According to r²SCAN+rVV10, hexagonal LaSeF(10$\bar{1}$0) on top of tetragonal Si$_3$Ge(210) [diamond structure (310)], lattice match 2 has a work of separation of 0.553 J/m², a shortest distance across of 1.70 Å and an interface dipole of -1.39 eV.